Calculated properties

HSEsol predicts that Pd5Cu3 (P4/mmm, no. 123) has a density of electronic states g(E) within roughly 0.2 eV on either side of the Fermi level of 0.416 states/eV per atom.